1. vacuum-separated ZrO$_2$ (101) slab containing 8 cation planes and constructed from the non-centrosymmetric orthorhombic structure (space group Pca2_1), polar axis c, with 3 NH3 taken up on each face per 37 Å² cell: r²SCAN on r²SCAN+rVV10 geometries (remark: not checked against measurements; it may have no barrier to the lower form; sensitive to the arrangement of H; only metastable) vacuum level step across the film (positive-polarization side minus negative-polarization side) -1.87 eV
2. TaSi$_2$ (space group P6$_2$22, #180), stoichiometric crystal: r²SCAN + transition-state theory with r²SCAN vibrations (remark: this method missed its lab check on diffusion in compounds; a lower path may exist) in-plane (basal) diffusion activation energy Q of Ta at 300 °C (net atomic transport, not tracer) 6.44 eV, log10 D of Ta (D in cm²/s, net transport, not tracer) at 100 °C, perpendicular to the c axis -87.1, log10 D of Ta (D in cm²/s, net transport, not tracer) at 300 °C, perpendicular to the c axis -56.7, log10 D of Ta (D in cm²/s, net transport, not tracer) at 400 °C, perpendicular to the c axis -48.3, pre-exponential factor of the net-transport (non-tracer) diffusion coefficient of Ta in the basal plane 0.7 cm²/s, V$_a$ of basal-plane D_Ta (net-transport diffusivity, not tracer) 1.23 atomic volumes
3. HfCl4 adsorbed on bare zinc-blende ZnS(110), coverage 0.82 per nm², intact: r²SCAN+rVV10 (remark: this method missed its lab check) E$_{ad}$ (negative values indicate attraction to the surface) -1.32 eV
4. polar orthorhombic (Pca21) HfO$_2$ with Cr on 18.8% of the cation sites and compensating vacancies on 4.69% of the O sites, stress-free, one quasi-random Hf26Cr6O61 cell: r²SCAN+rVV10 cell volume normalized per cation site 32.47 Å^3, average anion off-centering along the polar direction, relative to the fluorite sites 0.205 angstrom, N↑ − N↓ spin moment per cell, starting from parallel spins 18 μB
5. Langmuir–Hinshelwood step cyclo[C(CHCH$_2$)CHCHCHCH](a) + O(a) → cyclo[C(CHCH)CHCHCHCH](a) + OH(a) over Rh(111): RPBE//rev-vdW-DF2 (remark: not checked against measurements) ΔE of reaction with adsorbates at infinite separation 0.42 eV
6. Hf in place of one Si atom 3.2 Å below the Si-terminated Mo3Si(110) surface: BEEF-vdW on rescaled rev-vdW-DF2 geometries (remark: the same calculation in rev-vdW-DF2 missed its lab check on pure metals) E$_{sub}$ (Hf replacing Si, solid Hf and Si as references) 1.85 eV
7. wet-chemical oxidation of silicon by an aqueous HCl/H$_2$O$_2$ mixture as modeled at the Si-Si bond of the Si(SiH$_3$)(OH)$_2$-SiH$_3$ cluster, 3 further explicit waters, etchant at 1 mol/L, its parts already together, multistep oxidation: ωB97M-V/C-PCM//B3LYP-D4 (remark: this method missed its lab check) Gibbs free energy barrier at 25 °C (largest rise from the reactants or any preceding minimum) 84.7 kJ mol⁻¹, per-bond log10 TST rate (rate in s⁻¹) for 1 M preassociated etchant at T = 25 °C -2.0
8. Ru (space group P6$_3$/mmc, #194), O at an interstitial site, 96-site supercell: DFT-r2SCAN QTAIM atomic charge q(O) -0.96 e, nearest O–Ru separation 1.88 angstrom, coordination number of O 4, relaxation volume ΔV$_{rel}$ 11.0 Å^3, minimum principal value of the elastic dipole tensor P$_{ij}$ 19.2 eV, intermediate principal component of the force-dipole tensor 19.2 eV
9. two-atom system of uncharged Na and Zn in free space, lowest electronic state found, classical scattering by the repulsive part of the potential, by centre-of-mass energy: scalar-relativistic LDA (remark: not checked against measurements) momentum transfer cross-section σ$_{mt}$ at a collision energy of 100 eV 2.76 Å², momentum transfer cross-section σ$_{mt}$ at a collision energy of 300 eV 1.63 Å², momentum transfer cross-section σ$_{mt}$ at a collision energy of 1000 eV 0.770 Å², momentum transfer cross-section σ$_{mt}$ at a collision energy of 3000 eV 0.353 Å²
10. an O vacancy in amorphous InGaZnO4 (cooled at 3 K/ps), 30 sampled sites that can trap electrons, Fermi level at the conduction band minimum: HSE06 (relaxed in HSE06) (remark: a learned potential made the glass; not checked against measurements) proportion of sites with equilibrium charge state +2 60 %, proportion of sites with equilibrium charge state 0 40 %
11. TaP (space group I41md), free-standing 0.49 nm diameter [100] nanowire, 4 atoms per repeat, as Ta2P2: PBEsol + non-self-consistent spin-orbit coupling on rescaled r²SCAN geometries N(E$_F$) (with broadening, E$_F$ within the gap) 0.585 states/(eV atom)
12. Si(001)-2x1 with a chemisorbed H layer, band of the bend of SiH bonded to three Si (mixed with the rock of BH2 bonded to Ge and Si; the lower in wavenumber of 2 such; one mode per cell) at the reacting site after the step BH3(g) + H* → BH2* + H2(g) (at a surface Ge atom next to Si), 2.4 nm² cell: r²SCAN+rVV10 (remark: not checked against measurements; this method's intensities are noisy on Si and Ge, and weak ones by twofold or more; the product may have lower forms) integrated IR absorption intensity per cell, polarised along the surface normal 0.1 km/mol